GGA-PBEsol predicts that ordered Cd0.25Hg0.75Te (P-43m) has a ρ of 7.367 g cm⁻³, an average distance from each atom to its closest neighbor of 2.817 angstrom, an a of 6.511 angstrom and an average nearest-neighbor distance at the 4-coordinate Hg site of 2.821 angstrom.

rVV10 gives Cu3GeO4 (Cm) a ρ of 5.838 g cm⁻³, an average distance from each atom to its closest neighbor of 1.951 angstrom, an a of 5.335 angstrom, a lattice constant b of 3.854 angstrom, a c-axis lattice parameter of 9.373 angstrom and a lattice angle β of the conventional cell of 105.0 °.